SnTiBr6 in C2/m
functional: TASK
remark: doubtful
orientationally averaged effective hole mass (harmonic average): 0.333 m₀

B3 beryllium telluride, +0.8% isotropic strain within the (111) plane
functional: HLE17
orientationally averaged effective hole mass (harmonic average): 0.364 m₀

monoclinic C7H8As2O2 in #9
functional: r2SCAN+D3(BJ)
remark: doubtful
orientationally averaged effective hole mass (harmonic average): 2.850 m₀

monoclinic GdY3Sc4O12 in #6
functional: GGA-PBEsol
orientationally averaged effective hole mass (harmonic average): 0.976 m₀
highest spin magnetic moment among all atomic sites: 6.847 Bohr magnetons